Computed values

The (11$\bar{2}$0) surface plane of FeCo (space group P$\bar{6}$m2, No. 187) (film 7.4 angstroms in thickness) was studied in LDA (remark: doubtful), where its density of states within about 0.2 eV of the Fermi energy equals 2.604 states/eV per atom.
Within PET-OMAD-S (machine-learned potential), neutral C in an interstitial position in α-Zr (36 atoms per supercell, pure elements as reference) is found to have a formation energy E$_{f}$ of -1.62 eV.
An Ag substitutional on Cu in CuAuSb$_{2}$ (space group P$\bar{3}$m1, No. 164) (1/9 substitution) was studied in PBE (remark: doubtful: it includes the strain energy of another functional's geometry), where its energy of substitution equals 0.25 eV.
Within PBE, the (11$\bar{2}$0) surface plane of CrAgTe$_{2}$ (space group R3m, No. 160) (film 6.2 angstroms in thickness) is found to have a maximum site-projected spin moment of 3.205 Bohr magnetons.
Within r2SCAN, a neutral Mg-on-Zn antisite in MgZnO2 (space group R3m) (28-atom cell) is found to have a mean outward NN displacement Δr around the defect of -0.011 Å and a maximum displacement of a host atom from its unrelaxed position of 0.013 Å.
Within PET-OMat-S (machine-learned potential), the (10-10) surface of TaAl (space group R-3m) (6.8 Å film) is found to have a surface energy σ of 1.72 J/m².
Hf substituting for Ac in Ac3In (space group P63/mmc) (1 in 18) was studied in r2SCAN, where its energy of substitution equals 1.49 eV.
ordered Al$_{0.5}$In$_{0.5}$As$_{0.25}$Sb$_{0.75}$ (space group Cmm2, No. 35) was studied in PBEsol, where its E$_{form}$ equals -0.12 eV/atom.